Computed values

Within WC, MnRh₅ in No. 65 is found to have a density of states within about 0.4 eV of the Fermi level of 1.179 states/eV per atom, a spin polarisation near the Fermi level of 24.98 % and a largest spin moment on one atom of 2.696 μB.